First-principles data

A surface Hf atom (bonded to 5 F and 2 O, and to Cl of the adsorbate; 1.1 Å below the adsorbate-free surface's top heavy atom) beside intact adsorbed AlCl3 on fluorinated (1̄11) facet of m-HfO₂ (θ_F = 18.3 nm⁻²) (coverage 0.76 per nm²) was studied in PBEsol ΔSCF on r2SCAN+rVV10 geometries (remark: its lab check passed, but had no case like this; the surface is metastable, as it has a lower form; its calibration, in a metal, may not carry over; a bond of the surface opens; less sure, as electrons probably drifted into a level that the hole pulls down; less sure for a transition metal in a compound), where its EB(Hf 4f7/2) (adsorbate-free surface E_vac = 0, calibrated to one experimental line) equals 25.27 eV.